Computed values

Within r2SCAN meta-GGA, Zn2GaO2N (space group R3m, No. 160) (temperature: 300) is found to have a κL along c at 300 K (r2SCAN-BTE) of 33.79 W/(m K).

Within r2SCAN meta-GGA, Li2CuTaS4 (space group P-42m, No. 111) (temperature: 300) is found to have a κL along c at 300 K (r2SCAN-BTE) of 7.80 W/(m K).

Within r2SCAN meta-GGA, Cs2PbGe (space group P-42c, No. 112) (temperature: 300) is found to have a κL along c at 300 K (r2SCAN-BTE) of 0.21 W/(m K).

Li2CuVSe2S2 (space group Cmm2, No. 35) (temperature: 300) was studied in r2SCAN meta-GGA, where its κL along c at 300 K (r2SCAN-BTE) equals 9.74 W/(m K).

Within r2SCAN+D4, Lu2GeI2 (space group R-3m, No. 166) (temperature: 300) is found to have a κL along c at 300 K (r2SCAN-BTE) of 0.59 W/(m K).

Within r2SCAN meta-GGA, YMgO2F (space group R3m, No. 160) (temperature: 300) is found to have a κL along c at 300 K (r2SCAN-BTE) of 13.64 W/(m K).

CuHgAlTe3 (space group P222_1, No. 17) (temperature: 300) was studied in r2SCAN meta-GGA, where its κL along c at 300 K (r2SCAN-BTE) equals 0.86 W/(m K).

Within r2SCAN+rVV10, ordered Mg0.5Zn0.5Se (space group Pmc2_1, No. 26) (temperature: 300) is found to have a κL along c at 300 K (r2SCAN-BTE) of 11.42 W/(m K).

chalcopyrite cadmium silicon arsenide (temperature: 300, grain: 50) was studied in r2SCAN meta-GGA, where its κL along c at 300 K (r2SCAN-BTE) equals 7.11 W/(m K) and its r2SCAN lattice thermal conductivity for 50 nm grains normalized to the bulk value at 300 K equals 31 %.

Within r2SCAN meta-GGA, Be2AlCN (space group R3m, No. 160) (temperature: 300) is found to have a κL along c at 300 K (r2SCAN-BTE) of 45.99 W/(m K).

ZnHfN2 (space group P3m1, No. 156) (temperature: 300, grain: 20) was studied in r2SCAN meta-GGA, where its κL along c at 300 K (r2SCAN-BTE) equals 7.31 W/(m K).

Within r2SCAN+rVV10, BeInAsTe (space group R3m, No. 160) (temperature: 300) is found to have a κL along c at 300 K (r2SCAN-BTE) of 8.51 W/(m K) and a ΔκL/κL from natural to isotopically pure composition (r2SCAN+vdW, 300 K) of 6.1 %.

Within r2SCAN meta-GGA, Be2B2O5 (space group Cmc2_1, No. 36) (temperature: 300) is found to have a κL along c at 300 K (r2SCAN-BTE) of 32.91 W/(m K).

4H-GaN (space group P63mc) (temperature: 300) was studied in r2SCAN meta-GGA, where its κL along c at 300 K (r2SCAN-BTE) equals 162.71 W/(m K) and its lattice thermal conductivity enhancement on isotopic purification at 300 K (r2SCAN) equals 38.1 %. Experimentally, GaN (wurtzite, P63mc) has a thermal conductivity of 225 W/(m K) (along c, low defect density, natural isotopes).

YScSi2O4N2 (space group C2/c, No. 15) (temperature: 300) was studied in r2SCAN meta-GGA, where its κL along c at 300 K (r2SCAN-BTE) equals 12.52 W/(m K).

Within r2SCAN meta-GGA, BaIn4Se7 (space group Pc, No. 7) (temperature: 300) is found to have a κL along c at 300 K (r2SCAN-BTE) of 0.33 W/(m K).

Within r2SCAN meta-GGA, calcite-type GaBO3 (space group R-3c) (temperature: 300, grain: 20) is found to have a κL along c at 300 K (r2SCAN-BTE) of 17.52 W/(m K).

Within r2SCAN+rVV10, BSeCl (space group P6_3mc, No. 186) (temperature: 300, grain: 20) is found to have a κL along c at 300 K (r2SCAN-BTE) of 1.61 W/(m K).

Within r2SCAN meta-GGA, LiBe2BO4 (space group I-42m, No. 121) (temperature: 300) is found to have a κL along c at 300 K (r2SCAN-BTE) of 90.47 W/(m K).

RaS (space group Fm-3m) (temperature: 300) was studied in r2SCAN meta-GGA, where its κL along c at 300 K (r2SCAN-BTE) equals 6.53 W/(m K).

Ag2MgGeSe4 (space group I-42m) (temperature: 300) was studied in r2SCAN meta-GGA, where its κL along c at 300 K (r2SCAN-BTE) equals 0.56 W/(m K).

Within r2SCAN meta-GGA, ZnPtTeO6 (space group P4_2nm, No. 102) (temperature: 300) is found to have a κL along c at 300 K (r2SCAN-BTE) of 19.81 W/(m K).

La6AgIn3Se14 (space group P3, No. 143) (temperature: 300) was studied in r2SCAN meta-GGA, where its κL along c at 300 K (r2SCAN-BTE) equals 0.61 W/(m K).

Within r2SCAN meta-GGA, LaGaTeO6 (space group P312, No. 149) (temperature: 300) is found to have a κL along c at 300 K (r2SCAN-BTE) of 6.49 W/(m K).

Li6LaSb3 (space group R-3m, No. 166) (temperature: 300) was studied in r2SCAN meta-GGA, where its κL along c at 300 K (r2SCAN-BTE) equals 1.56 W/(m K).

Within r2SCAN+rVV10, MoP2S2 (space group P3m1, No. 156) (temperature: 300) is found to have a κL along c at 300 K (r2SCAN-BTE) of 0.72 W/(m K).

Within r2SCAN meta-GGA, CdZnSbAs (space group P2_12_12_1, No. 19) (temperature: 300) is found to have a κL along c at 300 K (r2SCAN-BTE) of 1.82 W/(m K).

B4 magnesium sulfide (temperature: 300) was studied in r2SCAN meta-GGA, where its κL along c at 300 K (r2SCAN-BTE) equals 42.14 W/(m K).

Within r2SCAN meta-GGA, Be4MoO7 (space group P6_3mc, No. 186) (temperature: 300) is found to have a κL along c at 300 K (r2SCAN-BTE) of 31.42 W/(m K).

Within r2SCAN meta-GGA, ZnAl4P4S (space group P3m1, No. 156) (temperature: 300, grain: 20) is found to have a κL along c at 300 K (r2SCAN-BTE) of 15.44 W/(m K).

molybdenum dioxide (MoO2) (space group P6_3/mmc, No. 194) (temperature: 300) was studied in r2SCAN+D4, where its κL along c at 300 K (r2SCAN-BTE) equals 2.99 W/(m K).

magnesium cobaltite (MgCo2O4) (space group Fd-3m, No. 227) (temperature: 300, grain: 1000) was studied in r2SCAN meta-GGA, where its κL along c at 300 K (r2SCAN-BTE) equals 64.30 W/(m K).